DFT results

Q: What does TASK on r²SCAN geometries give for BN in the cubic F-43m structure with 1.56% of the B atoms replaced by Sn (1.3×10²¹ cm⁻³) (neutral dopants on a regular lattice, r2SCAN cell of the dopant-free crystal, SOC off) (remark: not checked against measurements)?
A: The ratio of free-electron concentration to dopant concentration is 1.

Q: What does r2SCAN give for a Sb–F defect pair (Sb_Si–F_i) in zinc-blende Si0.5Ge0.5 (ordered alloy, charge state 0, Cs symmetry) (remark: the defect has a further local mode, which wasn't calculated)?
A: The d(F–Si) at the defect (64-atom host supercell, 1 k-point) is 1.813 angstrom and the net μ_spin is 0 Bohr magnetons.

Q: What does r2SCAN give for Cr at the coincidence boundary between Cu (111) and Ru (0001) (replacing one Cu atom 3.2 Å from the interface, one solute per 0.72 nm², 13:12 commensurate surface cells, twist angle 16.1°, in-plane strains of -2.7% and -2.7% in Ru) (remark: not checked against measurements; an idealized interface, with no sites tried inside the Ru)?
A: The impurity segregation energy with respect to the substitutional position in bulk Cu (negative = attractive) is 0.00 eV.

Q: What does rev-vdW-DF2 give for the band of the O-H stretch of weakly hydrogen-bonded OH bonded to two Zn (one mode per cell) at the reacting site after the step O-AlCl2* + H2O → O-AlCl(OH)* + HCl (earlier: AlCl3 monomer binds at O-H and loses Cl as HCl) on amorphous InGaZnO4 with 6.9 OH/nm² (A_cell = 1.2 nm²) (remark: one small patch, and a learned potential made the glass; the product may have lower forms)?
A: The mean bond length ⟨r⟩ of the stretching bonds is 0.978 angstrom.

Q: What does DD-RSH-CAM give for a Pt-for-Al substitution (Pt_Al) in ordered AlSb0.75As0.25 [P-43m] (atomically ordered alloy)?
A: The shortest Pt–As separation, defect charge +1 is 2.44 angstrom, the Pt displacement from the ideal lattice site, charge state +1 is 0.25 angstrom, the shortest Pt–As separation, defect charge 0 is 2.45 angstrom, the Pt displacement from the ideal lattice site, charge state 0 is 0.24 angstrom, the shortest Pt–As separation, defect charge -1 is 2.46 angstrom and the Pt displacement from the ideal lattice site, charge state -1 is 0.19 angstrom.

Task: estimate the r²SCAN-D4/SMD//B3LYP-D4 result for the aqueous cleavage of the Si-N bond of Si(NH2)2(OH)-NHSiH3 (a cluster model of silicon nitride) by water (1 further explicit water, in pure water, associative path) (remark: this method missed its lab check).
Answer: Gibbs free energy of the reactant complex relative to the separated reactants at 25 °C 5.0 kJ/mol, relative Gibbs free energy of TS1 (Si-O bond forming and 2 H transfers, 25 °C, separated reactants set to zero) 56.5 kJ/mol, ΔG for forming the first intermediate, an adduct, from the separate reactants at 25 °C -13.1 kJ/mol, Gibbs energy ΔG of the 2nd intermediate (addition complex) relative to the infinitely separated reactants at 25 °C 32.3 kJ/mol, relative Gibbs energy of intermediate 3 (adduct, 25 °C, separated reactants = 0) 23.3 kJ/mol and ΔG(TS4) vs. separated reactants (Si–N cleavage, 25 °C) 26.3 kJ/mol

Task: estimate the r²SCAN with HSE06 band edges result for a Pd-for-Al substitution (Pd_Al) in ordered Ga0.25Al0.75P [P-43m] (atomically ordered alloy).
Answer: q_min (lowest stable charge state) -2 e

Q: What does r²SCAN+rVV10 give for Si-doped wurtzite Zn0.67Mg0.33O with Si on 2.08% of cation sites and charge-compensating vacancies on 2.08% of cation sites (cell and ions relaxed to zero stress, single Zn30Mg16SiO48 SQS cell)?
A: The mean Born effective charge of oxygen at right angles to the c axis is -1.95 e and the mean BEC of O along c is -2.01 e.

Task: estimate the HSE06 on r²SCAN geometries result for an O atom (bonded to 1 In, 1 Ga and 2 Zn; 2.70 Å from the defect) at interstitial H (charge -1; as a hydroxyl; nearest metals Ga at 2.3 Å, Zn at 2.5 Å, In at 2.6 Å, In at 2.8 Å and Zn at 2.8 Å) in amorphous In-Ga-Zn-O (In:Ga:Zn = 3:1:2) (remark: such values missed their lab check; a learned potential made the glass; it may ionize in a larger cell; metals trap two of the electrons, and in HSE06 such forms are almost never as stable as charge +1).
Answer: C_Q (e²qQ/h) of ¹⁷O -2.70 MHz

Q: What does rev-vdW-DF2 give for the reaction TaF5* → TaF4* + F* on Al-terminated Al3Ta(110) precovered with 2.9 I per nm² (1.4 nm² cell)?
A: The Ta-F bond length in the transition state (breaking bond) is 2.40 angstrom, the magnitude of the imaginary frequency at the transition state in the rigid-slab approximation is 65 cm-1, the net Bader charge of the adsorbate at the transition state is -2.30 e and the ZPE correction to Ea,fwd is -0.01 eV.

Q: What does PBEsol give for monoclinic P21/c ZrO2 co-doped with Ba (3.12%) and Ta (6.25%) on the cation sublattice (cell and ions relaxed to zero stress, single Zr29Ta2BaO64 SQS cell) (remark: not checked against measurements)?
A: The ΔE vs. Pca2_1 is -44.2 meV per formula unit.

Q: What does HISS give for a N–vacancy defect pair (N_O–V_O) in monoclinic hafnium dioxide [P2_1/c] (at O sites with 3 Hf neighbors (average 2.08 Å) and 3 Hf neighbors (average 2.08 Å), spin moment 0 μB in the +3 charge state and 1 μB in the +2 charge state, with the +2 charge state in a metastable structure) (remark: one charge is never the lowest (negative U); the host also self-traps holes; such values missed their lab check)?
A: The classical (Franck-Condon) emission energy for radiative hole capture at charge +2 is 3.00 eV and the vertical valence-band-to-defect transition energy, initial charge +3 is 5.63 eV.

Q: What does optB88-vdW//rev-vdW-DF2 give for Ni(Me-amd) adsorbed on Si-terminated NiSi2(111) precovered with 5.2 Cl per nm² (1.15 nm² cell, Me-amd: N,N'-dimethylacetamidinate) (remark: the same calculation in rev-vdW-DF2 missed its lab check on clean surfaces)?
A: The formation energy relative to Ni(s), CH4(g), NH3(g) and H2(g) is 2.01 eV and the change in adsorption energy relative to the clean surface (positive = weaker binding) is -0.24 eV.

Q: What does RPBE//r²SCAN+rVV10 give for the etch step CCl4(g) → CCl3 (on 1 Ir) + Cl (on 1 Ir), where the CCl3 is held only through its Cl, with no bond from its C to the surface (CCl4 breaking its C-Cl bond) on bare IrO2(110) (1.20 nm² cell) (remark: not checked against measurements; a far lower form of the product probably exists; its electronic state is in doubt)?
A: The Ea,rev is 0.12 eV.

Q: What does RPBE//r²SCAN+rVV10 give for the etch step (*O)2Si(OH)2 + H2O(g) + H2O(g) → (*O)Si(OH)3 + *OH + H2O(g) (H2O breaking the Si-O back bond, with a second H2O as the proton's relay) on amorphous SiO2 with an OH coverage of 4.1 nm⁻² (Si site with initial Si–O bond lengths of 1.60, 1.63, 1.64 and 1.64 Å, cell area 1.45 nm²) (remark: not checked against measurements; a better way to the gas may need less; one patch of a glass that a learned potential made; one site of one small amorphous model; the surface is metastable, as it has a lower form)?
A: The energy change on desorption of the gaseous product is 0.31 eV.

Q: What does HSE06 give for a N–Ga defect pair (N_O–Ga_i) in β-gallia (charge +1, spin 1/2, on the O site with 3 Ga at a mean 1.87 Å, about Cs symmetry, nucleus: O with 3 Ga at 1.81 to 1.94 Å, 4.41 Å from the atom with the most spin, mean of 4 alike) (remark: this charge is never the stable one)?
A: The PAW-sphere p spin population of the atom is 0.002 electrons.

Task: estimate the HSE06+D3(BJ) result for an O vacancy with added F near the interface of amorphous Al2O3 on SnO(001) (SnO side of interface 1, d = 2.7 Å) (remark: one site in one model; its depth differs with its charge; this method missed its lab check).
Answer: A_iso(119Sn) of the atom with the highest spin population, q = 0 568.9 MHz

Task: estimate the RPBE result for DB_As (back bonds to two Ga and one In) near the interface of Al2O3 with (110)-oriented In0.5Ga0.5As (1.1 Å into the In0.5Ga0.5As from interface 2, the lower (110) face of In0.5Ga0.5As against Al2O3, total charge 0, reaction: As-H → bare As + H in a nearby bond) (remark: one path at one site in one model; not checked against measurements).
Answer: forward activation energy 0.76 eV

Q: What does r2SCAN give for a substitutional Cl atom (Cl_Si) in diamond cubic elemental silicon [Fd-3m] (net charge: +2, unpaired electrons: 1) (remark: rough, as an atom is too loosely held to be harmonic; its structure depends on the supercell's size)?
A: The Cl self-force constant along the softest principal axis is 0.9 eV/Å², the Cl self-force constant in the principal direction of intermediate stiffness is 0.9 eV/Å² and the maximum principal value of the onsite force-constant tensor Φii of the chlorine atom is 4.0 eV/Å².

Q: What does ωB97M-V/SMD//B3LYP-D4 give for the oxidative attack of H2O2 on the Cd–S bond of the Cd(OH)(H2O)2–SH cluster model of CdS in water (reactants plus 3 explicit H2O, etchant conc. 1 M, multistep oxidative route) (remark: this method missed its lab check; the change with temperature is unreliable; probably too high, as this functional overestimates saddles with a long O-O bond; the metal has fewer neighbors than in many solids, so may react far more easily than its film; the metal may hold too few waters; ωB97M-V's barriers on metals are below measured ones)?
A: The maximum Gibbs energy rise from the reactants or any minimum to a later transition state at 80 °C is 132.4 kJ/mol and the log10 of the Eyring rate constant per bond (s⁻¹) at 80 °C and 1 M etchant is -6.7.

Task: estimate the HSE06 on r²SCAN geometries result for an O atom (bonded to 3 In and 1 Zn; 3.67 Å from the defect) at an O vacancy holding one H (charge -1; as H on metal; the missing O was bonded to 3 In; nearest metals In at 1.7 Å, In at 2.0 Å, In at 2.3 Å, In at 2.9 Å and Zn at 3.4 Å) in indium zinc oxide (amorphous, 5 In per 1 Zn) (remark: such values missed their lab check; a learned potential made the glass; the structure isn't a minimum in HSE06; it may ionize in a larger cell; metals trap two of the electrons, and in HSE06 such forms are almost never as stable as charge +1; the sign means little, as η is near 1).
Answer: C_Q (e²qQ/h) of ¹⁷O -2.22 MHz

Task: estimate the r²SCAN on r²SCAN+rVV10 geometries result for a Cl atom (bonded to Ta of the surface) of reacted SiH2Cl2 (split into ClH2Si (on O) and Cl (on Ta)) on amorphous Ta2O5 with 4.7 OH groups/nm² (0.79 nm⁻² coverage) (remark: one small patch, and a learned potential made the glass; the surface is metastable, as it has a lower form; other products may be lower).
Answer: Bader atomic charge q(Cl) in the electronic ground state -0.66 e, Bader charge on core-ionised Cl, counting the hole's positive charge 0.06 e and extra electrons in the adsorbate's Bader volumes with the core hole relative to the ground state (overestimate of charge transfer) 0.27

Q: What does r²SCAN ΔSCF on HSE06 geometries give for an O atom (bonded to 4 Hf at 2.11 to 2.32 Å; 2.5 Å from the defect's centre; 2.5 Å into the monoclinic HfO2 from the interface) at an O vacancy (charge 0; 3.5 Å into the monoclinic HfO2 from the interface) in a stack of monoclinic HfO2(001) film on an amorphous SiO2 substrate (remark: atoms' shifts narrowly missed their lab check; one small model of the interface)?
A: The O 1s BE shift vs. the same atom without the defect is 0.13 eV.

Q: What does r2SCAN give for an O atom (bonded to 2 In and 1 Ga; 2.48 Å from the defect) at interstitial H (charge -1; as a hydroxyl; nearest metals Ga at 2.4 Å, Ga at 2.5 Å, Zn at 2.5 Å, In at 2.7 Å and In at 2.7 Å) in amorphous In-Ga-Zn-O (In:Ga:Zn = 3:2:1) (remark: not checked against measurements; a learned potential made the glass; it may ionize in a larger cell; metals trap two of the electrons, and in HSE06 such forms are almost never as stable as charge +1; without the cell's charged background, about 0.2 eV higher per unit of positive charge; with the core hole its sign may differ)?
A: The initial-state chemical shift of the O 1s binding energy from its mean in the defect-free film is -0.48 eV and the defect-induced initial-state shift in the O 1s binding energy of the same atom is -0.21 eV.